DFT results

Crystal  System  Theory  Remark  Mean length of the stretching bonds [Å]
clean Si(111)-2×2 with adatoms  band of the antisymmetric P-H stretch of PH2 bonded to Si (one mode per cell) at the reacting site after the step PH3(g) → PH2* + H* (at an adatom and the nearest rest atom (bare Si and bare Si)), 1.5 nm² supercell  DFT (PBEsol)  the product may have lower forms  1.438
α-cristobalite SiO2(101) with 4.9 single silanols per nm²  band of the Si-O stretch of OH bonded to Si (mixed with the motion of the slab's own bonds; the lower in wavenumber of 2 such; one mode per cell) at the reacting site after the step O-H* + Hf(MeCp)2Me(OMe) → O-Hf(MeCp)2(OMe)* + CH4, 1.6 nm² cell  DFT (PBEsol)  the product may have lower forms  1.632